Q: What does DFT-PBEsol give for Sc3N2 (P-3m1)?
A: The lowest optical phonon at the zone centre (negative if imaginary) is 153.4 cm⁻¹, the resistivity from phonons at 300 K (in the basal plane) is 11.57 μΩ cm, the resistivity from phonons at 300 K (along c) is 78.38 μΩ cm, the electron-phonon coupling constant λ is 0.182 and the electrons' mean free path at 300 K is 12.44 nm.